{"compound": "Sn3PtRu2Mg3(10-10) surface", "space_group": "P-62m", "system": "thickness t = 12.9 Å", "method": "BEEF-vdW", "E_vac − E_F [eV]": 4.24}
{"compound": "CuNi2Ge4(10-11) surface", "space_group": "R-3m", "system": "thickness t = 9.8 Å", "method": "BEEF-vdW", "E_vac − E_F [eV]": 4.79}
{"compound": "CuSc2S", "system": "(110) film, approximately 10 Å thick, indexed in the ordered unit cell, with Lu on the outermost Sc sites", "method": "BEEF-vdW", "E_vac − E_F [eV]": 3.20}
{"compound": "SnAg2Au(100) surface", "space_group": "I-4m2", "system": "thickness t = 6.5 Å", "method": "HISS", "E_vac − E_F [eV]": 4.33}
{"compound": "Zn2MoHf2(100) surface", "space_group": "Cmmm", "system": "thickness t = 3.6 Å", "method": "DFT-r2SCAN", "E_vac − E_F [eV]": 3.51}
{"compound": "SnPtCa(10-10) surface", "space_group": "P-62m", "system": "thickness t = 6.4 Å", "method": "AM05", "E_vac − E_F [eV]": 2.15}
{"compound": "PtIr2(100) surface", "space_group": "I4/mmm", "system": "thickness t = 6.8 Å", "method": "DFT-HSE06", "E_vac − E_F [eV]": 5.00}
{"compound": "Nb5Ta2(0001) surface", "space_group": "R-3m", "system": "thickness t = 13.3 Å", "method": "vdW-DF-C09", "E_vac − E_F [eV]": 3.53}